## cadmium stannate (Cd2SnO4) [Fddd]
MACE-MPA-0 (machine-learned potential) results
enthalpy of formation: -1.33 eV per atom

## FePt2Ag [P4/mmm]
DFT (LDA) results
remark: doubtful: it includes the strain energy of another functional's geometry
enthalpy of formation: -0.09 eV per atom

## Hf3TaC4 [Pm-3m]
DFT (LDA) results
enthalpy of formation: -0.97 eV per atom

## Zr2MnZn [P4/mmm]
r2SCAN+rVV10 results
enthalpy of formation: -0.09 eV per atom

## TiTaNiGa5 [P4/mmm]
DFT-PBEsol results
enthalpy of formation: -0.22 eV per atom

## Mn2CoIn [F-43m]
RPA@PBEsol results
remark: doubtful: it includes the strain energy of another functional's geometry
enthalpy of formation: 0.04 eV per atom

## lithium aluminum selenide (LiAlSe2) [I-42d]
hybrid DFT (HSE06) results
enthalpy of formation: -1.25 eV per atom

## BaSrAl2F10 [Imm2]
SG4 results
remark: doubtful: it includes the strain energy of another functional's geometry
enthalpy of formation: -3.44 eV per atom

## TiTa2W8 [C2/m]
r2SCAN+SOC results
remark: doubtful: it includes the strain energy of another functional's geometry
enthalpy of formation: -0.07 eV per atom

## Y3P2Bi [P-3m1]
DFT (r2SCAN) results
enthalpy of formation: -1.60 eV per atom

## CsPo [Pbam]
r2SCAN+SOC results
remark: doubtful: it includes the strain energy of another functional's geometry
enthalpy of formation: -0.88 eV per atom

## Hf3WO8 [P-4m2]
DFT-PBEsol results
enthalpy of formation: -2.99 eV per atom

## GeSi3 [Pmmn]
MACE-MPA-0 (machine-learned potential) results
enthalpy of formation: 0.01 eV per atom

## Au2SbSe [R-3m]
DFT (r2SCAN) results
enthalpy of formation: -0.02 eV per atom

## FeNiHf2O6 [R3]
SCAN results
remark: doubtful: it includes the strain energy of another functional's geometry
enthalpy of formation: -2.75 eV per atom

## ScLuZr6 [P-6m2]
DFT-PBEsol results
enthalpy of formation: -0.01 eV per atom

## InSbF6 [R-3]
hybrid DFT (HSE06) results
enthalpy of formation: -2.29 eV per atom

## Bi4Sb2Se9 [Cm]
PET-OMAD-S+D3(BJ) (machine-learned potential) results
enthalpy of formation: -0.34 eV per atom

## Cd3HgS2Te2 [Pmm2]
DFT (r2SCAN) results
enthalpy of formation: -0.53 eV per atom

## ScPt2Hg [P4/mmm]
DFT (r2SCAN) results
enthalpy of formation: -0.73 eV per atom

## InSnSb [Cm]
DFT-PBEsol results
enthalpy of formation: -0.01 eV per atom

## Sc2S [P63mc]
SCAN results
remark: doubtful: it includes the strain energy of another functional's geometry
enthalpy of formation: -1.39 eV per atom

## Ba2AuNiSb2 [P-6m2]
DFT (r2SCAN) results
enthalpy of formation: -0.86 eV per atom

## In3Y4Fe2 [P2/m]
hybrid DFT (HSE06) results
remark: doubtful
enthalpy of formation: -0.37 eV per atom

## Fe2Ru9Cu [P4/mmm]
DFT-PBEsol results
enthalpy of formation: 0.20 eV per atom

## SrTiB4 [P6/mmm]
SOGGA results
enthalpy of formation: -0.49 eV per atom

## IrCo2Cu2Al [Imm2]
DFT (r2SCAN) results
remark: doubtful: it includes the strain energy of another functional's geometry
enthalpy of formation: 0.01 eV per atom

## Rh3Au [Cmmm]
PET-OMAD-S (machine-learned potential) results
enthalpy of formation: 0.16 eV per atom

## MgCu2ZnO4 [Pmm2]
rev-vdW-DF2 results
enthalpy of formation: -1.40 eV per atom

## tungsten oxydichloride (WOCl2) [C2/m]
rev-vdW-DF2 results
enthalpy of formation: -1.47 eV per atom
observed: WOCl2 (phase not stated): formation enthalpy = -648 kJ/mol (298 K)

## CuSiNS [R3m]
DFT-PBEsol results
enthalpy of formation: 0.48 eV per atom

## LaIrAl6 [P4/mmm]
vdW-DF2 results
enthalpy of formation: -0.63 eV per atom